[vdW-DF2] TlMnAlF6 [P312], neutral Al interstitial, 27-atom cell: net μ_spin per cell = 14 μ_B, largest local spin magnetic moment μ_spin = 4.402 μ_B
[PBE0] antiperovskite Sr3SnO: computed largest Eg near the Fermi energy = 0.755 eV, computed HOMO-LUMO gap = 0.755 eV
[DFT-r2SCAN] V3WMn4 [#47], neutral Mn-on-vanadium antisite (14-fold site), 32-atom simulation cell, with respect to the elemental phases (remark: doubtful): defect formation energy = 0.48 eV
[DFT-PBEsol] CsNaHgF6 [#149], (11-20) facet, d_slab = 5.9 Å: surface formation energy = 0.27 J m⁻²
[DFT-HSE06] Pd2TeSe2S [#4], (100) facet, d_slab = 18.3 Å: computed Eg = 0.00 eV
[HISS] Zn2CdTe3 [#36]: computed Eg (direct) = 2.299 eV
[DFT-HSE06] Ni2AgCuAl6 [#156]: near-Fermi-level density of states (DOS, window half-width ≈ 0.4 eV) = 0.163 states/eV per atom
[DFT-HSE06] La10Ge3As3 [P-62m], Ga substituting for Ge, 1 in 6 (remark: doubtful: it includes the strain energy of another functional's geometry): substitution energy = 0.84 eV
[rVV10] TaGaOCl4 [#5], isolated sheet, 2L: electron band mass = 0.72 mₑ
[DFT-HSE06] V5Pd7 [#12], (100) facet, d_slab = 8.1 Å (remark: doubtful: it includes the strain energy of another functional's geometry): surface formation energy = 2.12 J m⁻²
[N12] CaHgI2 [#166] (remark: doubtful: it includes the strain energy of another functional's geometry): ΔEf = -1.11 eV/atom
[DFT-r2SCAN] CoNi3Al3 [Imm2], (110) surface, 10.5 Å film: near-Fermi-level density of states (DOS, window half-width ≈ 0.2 eV) = 0.572 states/eV per atom, spin polarisation near the Fermi level = -22.64 %, largest local spin magnetic moment μ_spin = 1.770 μ_B
[Stillinger-Weber (force field)] Cd4ZnS4Se [Imm2]: mean atomic volume = 24.2 A^3/atom
[rVV10] ZrNb2MoS8 [#25]: spin polarisation near the Fermi level = 12.39 %, Voigt–Reuss–Hill shear modulus = 22.13 GPa, E_Hill = 57.84 GPa, highest zone-center phonon frequency of the computed cell = 371.1 1/cm, largest local spin magnetic moment μ_spin = 0.409 μ_B, Poisson's ratio from the Hill-averaged bulk and shear moduli = 0.307
[r2SCAN+rVV10] V6CrOs4Ru [#44]: mean atomic volume = 13.2 A^3/atom
[DFT-HSE06] Pt3Ni2Al [#65], (010) facet, d_slab = 17.4 Å: computed Eg = 0.00 eV